| compound | symmetry | system | theory | remark | result | observed |
|---|---|---|---|---|---|---|
| Mg4VO5 | R-3m | temperature: 300 | r2SCAN+U | without scattering by spins | lattice thermal conductivity along the most conductive direction at 300 K (BTE, r2SCAN+U) 30.50 W/(m·K); average lattice thermal conductivity of the isotopically pure crystal at 300 K (BTE, r2SCAN+U) 28.53 W/(m·K); κL along a at 300 K (BTE, r2SCAN+U) 30.50 W/(m·K); b-axis lattice thermal conductivity κl at T = 300 K from Boltzmann transport theory at the r²SCAN+U level 30.50 W/(m·K); phonon thermal conductivity in the c direction at 300 K from the BTE with r2SCAN+U force constants 17.21 W/(m·K) | - |
| KH | P63/mmc | - | HSE | - | calculated band gap Eg 4.15 eV | - |
| CsSiAsTe | P6_3mc | - | r²SCAN | - | atomic volume 33.7 A^3/atom | - |
| Rb4Au3Br | Im-3m | carriers: holes | full matrix elements in PBEsol, on HSE06's bands | - | μp (full-matrix-element calculation) 100 cm²/Vs | - |
| TlPbBi2NiNb3O13 | P1 | temperature: 300 | r²SCAN | - | fractional four-phonon contribution to the inverse lifetime of heat-carrying phonons at 300 K from Boltzmann transport theory at the r2SCAN level 16.0 %; thermal-conductivity-weighted median phonon mean free path at 300 K from r2SCAN BTE calculations 19.2 nm | - |
| Ba4ZnGa12Ge4P6 | I-43m | - | r²SCAN | - | ΔHf -0.55 eV atom⁻¹ | - |
| (11-20)-oriented CrTiNbO6 surface | P3 | - | r²SCAN | - | E_surf 1.25 J/m^2 | - |
| Cs2GeCl3F | Pnma | (201) surface | r²SCAN | - | E_surf 0.11 J/m^2 | - |
| Rb2TlP7 | P1 | - | r2SCAN+rVV10 | - | incompressibility 16 GPa | - |
| Be3N | P6322 | - | r²SCAN | - | total magnetic moment per atom 0.00 μB/atom | - |
| Ba2HfO4 | I4/mmm | - | HSE | - | ΔHf -3.23 eV atom⁻¹ | - |
| Sb2Se2S | P6_3mc | - | r2SCAN+rVV10 | - | theoretical density 5.47 g/cm3; decomposition energy (negative if stable) 24 meV/atom; atomisation energy per atom 3.09 eV atom⁻¹ | - |
| Y3InS2 | P6_3/mmc | element: In, at: M | r2SCAN, harmonic | - | one-dimensional root-mean-square displacement of indium at 0 K from r2SCAN 0.0521 Å; one-dimensional root-mean-square displacement of indium at 298 K from r2SCAN 0.173 Å | - |
| K2AuP | Cmcm | - | r²SCAN | - | ΔHf -0.60 eV atom⁻¹ | - |
| tantalum(IV) oxide (TaO2) | Fm-3m | - | r²SCAN | - | total magnetic moment per atom 0.33 μB/atom | - |
| SrP3 | C2/m | - | r²SCAN | - | atomic volume 22.3 A^3/atom | - |
| Li3Ta2NbIr3Ga3 | P3m1 | - | r²SCAN | - | incompressibility 190 GPa | - |
| Hf2Rh5PtB | Cm | - | r2SCAN, at 300 K with vibrations | - | r2SCAN volume at 300 K including vibrational effects 14.59 A^3/atom | - |
| platinum digermanide (PtGe2) | Fm-3m | - | r²SCAN | - | total magnetic moment per atom 0.00 μB/atom | - |
| BAsO3 | P2_13 | - | HSE | - | calculated Eg^dir 6.38 eV | - |
| Ag2MgTe2 | R-3m | - | Meep, on r2SCAN with the gap of HSE06 | - | wire-grid extinction ratio (ER) at λ = 193 nm 21.2 dB; 193 nm transmittance as a wire-grid polarizer 32 % | - |
| Pt2TiO6 | Pbcn | - | r2SCAN+U | - | r2SCAN+U BTE 4ph share of heat-carrying phonon scattering at T = 300 K 2.5 %; κ_lat/α_linear (300 K, r2SCAN+U) 6.50 MW/m | - |
| RbTaTeO6 | Imma | - | r²SCAN | - | atomic volume 15.1 A^3/atom | - |
| V13O16 | I-43m | - | r²SCAN | - | theoretical density 5.16 g/cm3; atomisation energy per atom 6.14 eV atom⁻¹; DOS at the Fermi level 0.272 per eV per atom | - |
| dysprosium oxymolybdate (Dy2MoO6) | C2/c | temperature: 300 | Boltzmann equation in r2SCAN+U | - | r2SCAN+U direction-averaged lattice thermal conductivity κL at 300 K 2.87 W/(m·K); κ_lat along the lowest-conductivity axis (T = 300 K, BTE, r²SCAN+U) 2.44 W/(m·K); r2SCAN+U Boltzmann-transport phonon thermal conductivity anisotropy factor (highest/lowest direction) at T = 300 K 1.43; mean phonon Γ/ω (r2SCAN+U, 300 K) 2.3 %; wave-like tunneling fraction of the lattice thermal conductivity at 300 K from the Boltzmann transport equation with r2SCAN+U 19.04 % | - |
| Nb8AuIn | Cmmm | - | r²SCAN | - | atomic volume 18.3 A^3/atom | - |
| CaZn2Al2Ge2 | P-3m1 | - | r²SCAN | - | G 46 GPa; tensile modulus 111 GPa | - |
| Cu13Mg3Co4Pt3Rh3O26 | R3 | - | r2SCAN+U | - | tensile modulus 154 GPa | - |
| CeS | Fm-3m | (100) surface | r²SCAN | - | workfunction 2.17 eV | CeS (phase not stated): work function = 3.95 eV (1700 K, thermionic emission) |
| stishovite (SiO2) | P42/mnm | - | r2SCAN with the gap of HSE06, with independent particles | - | highest principal refractive index n_max (λ → ∞) 1.79; Wemple–DiDomenico oscillator energy 16.2 eV | - |
| Sr2OI2 | Ibam | - | r²SCAN | - | total magnetic moment per atom 0.00 μB/atom | - |
| Na14Cu7Ti5Sn2O28 | P-1 | - | r2SCAN+U | - | G 66 GPa; tensile modulus 166 GPa | - |